Mg$_{3}$Cd$_{2}$HgSe$_{6}$ (magnesium cadmium mercury selenide) [#156], at 4 GPa by hybrid DFT (HSE06) -> (V − V$_{0}$)/V$_{0}$ -6.714 %